Calculated properties

CaZn3Ge2 (#12) by r²SCAN → mean Bader charge (Ca) 1.41 e, mean Bader charge (Zn) 0.13 e, mean Bader charge (Ge) -0.90 e
Ti8NiAg3 (#123) by r²SCAN → resistivity times mean free path along worst axis 23.5 ×10⁻¹⁶ Ω m²